r2SCAN+rVV10 run on freestanding ZrO2 membrane with (211) faces and 5 cation layers, derived from the antipolar orthorhombic Pbca polymorph, indexed with a = 10.1 Å, b = 5.3 Å, c = 5.1 Å, clean slab biaxially strained by -1.5% (remark: not checked against measurements) finished: specific surface energy (mean of both faces, relative to the equally strained crystal) = 1.41 J/m2, formation energy from unstrained monoclinic (P21/c) bulk = 431.0 meV per cation, E_rel of the parent bulk at equal strain (ref. unstrained bulk m-phase, P21/c) = 41.0 meV per cation, size of the vacuum-level shift from one face to the other = 0.00 eV
r2SCAN+rVV10 run on substrate-free HfO2 film 7 cation layers thick, cut parallel to the (110) plane of the cubic Fm-3m crystal, no adsorbates, symmetry imposed (remark: not checked against measurements; keeps its phase only while its symmetry is held) finished: specific surface energy (mean of both faces) = 1.93 J/m2, ΔE vs. bulk monoclinic (P21/c) = 821.4 meV per cation, ΔE above the lowest-energy configuration found for the same film = 75 meV per cation, size of the vacuum-level shift from one face to the other = 0.00 eV